Computed values

Formula  Symmetry  Theory  Remark  Result
orthorhombic BaKPS4  Pnma  r2SCAN+rVV10  -  rms displacement u_rms of K along [100] at T = 298 K 0.245 Å; r.m.s. amplitude of vibration of potassium parallel to the b axis at 298 K 0.170 Å; K c-axis RMS displacement at 298 K 0.182 Å; rms displacement u_rms of Ba along [100] at T = 298 K 0.124 Å; r.m.s. amplitude of vibration of barium parallel to the b axis at 298 K 0.127 Å; Ba c-axis RMS displacement at 298 K 0.117 Å
tetragonal Bi2Ba4O  I4mm  r2SCAN and r2SCAN+rVV10  signs depend on the cell's orientation  purely electronic Pockels coefficient r33 -2.76 pm/V; purely electronic Pockels coefficient r51 1.26 pm/V; purely electronic Pockels coefficient r13 1.18 pm/V